DFT results

An Al atom (bonded to 2 C and Cl, and to O of the surface) of intact adsorbed AlMe2Cl on amorphous Al2O3 with a surface OH density of 7.2 nm⁻² (areal coverage of 0.90 per square nanometer) was studied in r2SCAN+rVV10 (remark: one small patch, and a learned potential made the glass; the surface is metastable, as it has a lower form; a bond of the surface opens), where its smallest bond length d(Al–C) equals 1.95 Å, its maximum Al–C bond length equals 1.96 Å, its Al–Cl bond length equals 2.24 Å, its Al–O bond length to the surface equals 1.84 Å and its height along the surface normal, measured from the adsorbate-free slab's topmost heavy atom equals 1.0 Å. Within r2SCAN ΔSCF on r2SCAN+rVV10 geometries, an O atom (bonded to C, and to Ti of the surface) of intact adsorbed EtCOOH on clean (100) surface of TiN (areal coverage of 0.86 per square nanometer) (remark: not checked against measurements; at best metastable, as a reacted form is lower) is found to have a core-level O 1s binding-energy shift (relative to O bonded to C in gaseous EtCOOH, after adding the adsorbate-free surface's work function) of -2.60 eV, an initial-state part of the O 1s shift (relative to O bonded to C in gaseous EtCOOH, after adding the adsorbate-free surface's work function) of 0.63 eV and a final-state (screening) part of the O 1s shift (relative to O bonded to C in gaseous EtCOOH, after adding the adsorbate-free surface's work function) of -3.23 eV.